We ran DFT-HSE06 on Ca₂Pd₆Ga(001) surface in C2/m, No. 12 (film 17.6 angstroms in thickness) and found that its calculated E_gap is 0.00 eV.
We ran r2SCAN+SOC on V₂Ir₃Zn(101) surface in P4/mmm, No. 123 (film 10.7 angstroms in thickness) and found that its calculated E_gap is 0.00 eV.
When Pd₂CuIn₄(10-11) surface in R-3m, No. 166 (film 3.6 angstroms in thickness) is calculated with DFT-r2SCAN, the calculated E_gap is 0.00 eV.
When Sr3CaS4 in Cmmm is calculated with WC, the calculated E_gap is 2.33 eV.